DFT results

formula  space group  system  functional  remark  result
In-Ga-Zn oxide (amorphous, 3:1:1 metal atomic ratio)  -  O atom (bonded to 2 In and 1 Zn; 3.41 Å from the defect) at interstitial H (charge +1; as a hydroxyl; nearest metals Ga at 2.5 Å, Zn at 2.6 Å, In at 2.7 Å, In at 2.9 Å and In at 3.1 Å)  HSE06 on r2SCAN geometries  such values missed their lab check; a learned potential made the glass  quadrupole coupling C_Q of ¹⁷O 4.87 MHz
monoclinic Hf0.5Zr0.5O2, space group P21/c, doped with barium (3.12% of cation sites) and containing 1.56% compensating oxygen vacancies  -  in-plane cell vectors of the polar phase's (001) plane scaled by 0% biaxial strain, own orientation of lowest energy, one special quasi-random Zr16Hf15BaO63 cell  r2SCAN+rVV10  -  effective coordination number of Ba 5.8; mean bond length of Ba 2.552 Å; effective coordination number of Hf 6.6; mean bond length of Hf 2.124 Å; effective coordination number of Zr 6.6; mean bond length of Zr 2.138 Å
amorphous InGaZnO4 with a low mass density of 4.75 g cm⁻³  -  In atom (bonded to 5 O; to 6 O without the defect; 2.53 Å from the defect) at an O vacancy (charge 0; the missing O was bonded to 3 In and 1 Ga; nearest metals In at 1.6 Å, In at 2.2 Å, In at 2.5 Å, Ga at 2.6 Å and Zn at 3.4 Å)  HSE06 on r2SCAN geometries  such values missed their lab check, which had only other elements; a learned potential made the glass  quadrupole coupling C_Q of ¹¹⁵In 168 MHz
gas-phase dissociation guan⁻ → (CH3)2NCNCH(CH3)2⁻ + NiPr  -  parent molecule: the neutral radical of the N,N'-diisopropyl-2-dimethylamidoguanidinato ligand  ωB97M-V//ωB97X-D3(BJ)  not checked against measurements  dissociation energy at 0 K 4.32 eV
rocksalt magnesia  -  Hf at the Mg position, charge +2, atom: Mg with 6 O at 2.04 to 2.17 Å, 3.1 Å from the defect  r²SCAN  -  Bader charge of Mg (ground state) 1.67 e; change in the Bader charge of Mg (from the perfect crystal) 0.00 e
2H-tungsten(IV) selenide  -  Ba at the W position  DD-RSH-CAM  -  lowest stable charge -2 e
isolated system of one neutral neon atom and one neutral phosphorus atom  -  most stable electronic state found, E = 0 for the dissociated atoms  scalar-relativistic CCSD(T)  not checked against measurements  interaction energy (1.4 Å apart) 7.034 eV; interaction energy (1.5 Å apart) 5.347 eV; interaction energy (1.6 Å apart) 4.233 eV; interaction energy (1.8 Å apart) 2.968 eV; interaction energy (2 Å apart) 1.661 eV; interaction energy (2.2 Å apart) 0.892 eV
gas-phase silylation Ru(C2H5)Cp(CO)2 + SiHCl3 → Ru(SiCl3)Cp(CO)2 + C2H6  -  -  transition-state theory with Eckart tunneling on ωB97M-V//ωB97X-D3(BJ)  not checked against measurements; part of the path wasn't followed, so the barrier may be higher  log10 of the reaction probability per collision (100 °C, high-pressure limit) -26.6; log10 of the reaction probability per collision (200 °C, high-pressure limit) -22.2; log10 of the reaction probability per collision (300 °C, high-pressure limit) -19.4; log10 of the reaction probability per collision (400 °C, high-pressure limit) -17.3
gas-phase reaction In(NEt2)3 + H2O → In(NEt2)2(OH) + HNEt2  -  -  PBE0-D3(BJ)  -  magnitude of the transition state's imaginary frequency 565 cm-1; O-H distance in the transition state (breaking bond) 1.122 Å; In-N distance in the transition state (breaking bond) 2.171 Å; N-H distance in the transition state (forming bond) 1.429 Å; In-O distance in the transition state (forming bond) 2.282 Å
elemental silicon  Fd-3m, #227  substitutional Sb solute on the Si site at a coherent (111) twin boundary, q = 0, with its own carrier (heavy-doping limit), referenced to the same site in the bulk  HSE06 on r2SCAN geometries (VASP)  not checked against measurements; the cell has little or no gap  site energy (1.2 Å from the fault's middle, in hexagonal stacking) -0.043 eV; site energy (2.0 Å from the fault's middle, in cubic stacking) -0.025 eV
amorphous Ga2O3  -  Ga atom (bonded to 4 O; 3.82 Å from the defect) at an O vacancy holding one H (charge +1; as H on metal; the missing O was bonded to 4 Ga; nearest metals Ga at 1.8 Å, Ga at 2.1 Å, Ga at 2.2 Å, Ga at 2.3 Å and Ga at 3.4 Å)  LAK on r2SCAN geometries  such values missed their lab check; a learned potential made the glass  quadrupole coupling C_Q of ⁷¹Ga 23.9 MHz
bare (10-10) face of AlN  -  surface Al atom (bonded to 3 N, and to O of the adsorbate; level with the adsorbate-free surface's top heavy atom; one of 2 alike) beside reacted HCOOH (split into CHO2 (on Al) and H (on N)), surface concentration Γ = 1.08 nm⁻²  PBEsol ΔSCF on r2SCAN+rVV10 geometries  its lab check passed, but had no case like this; other products may be lower  core-level Al 2p3/2 binding-energy shift (relative to the substrate's own line) 0.41 eV
(31-44) twin in hexagonal close-packed hafnium  -  -  RPBE  the same calculation in r2SCAN missed its lab check; may depend on the cell's size  grain boundary energy 0.917 J/m²
second intermediate in the aqueous cleavage of the Ge-O bond of Ge(OH)2F-OGe(OH)3 (a cluster model of GeO2) by F⁻  -  3 further explicit waters, etchant at 1 mol/L, associative path; at this point: adduct  B3LYP-D4/C-PCM  -  Ge-O distance (bond to the leaving group) 1.856 Å
baddeleyite-type hafnium dioxide  -  complex formed by Nb at the Hf position and an interstitial N atom, charge +4, C1 symmetry, atom: the defect's N, with 3 O, 1 Nb and 2 Hf as neighbours  r²SCAN  -  on-site force constant (stiffest axis, with all other atoms held) 41.2 eV/Å²; on-site force constant (middle axis, with all other atoms held) 27.4 eV/Å²; on-site force constant (softest axis, with all other atoms held) 22.5 eV/Å²
wz-ZnO with a cation-site Cd concentration of 8.33%  -  stress-free, Zn44Cd4O48 SQS supercell, one configuration  PBEsol  not checked against measurements; the gap is narrow, which makes responses unsure  static permittivity perpendicular to c (at fixed strain) 10.58; static permittivity along c (at fixed strain) 11.40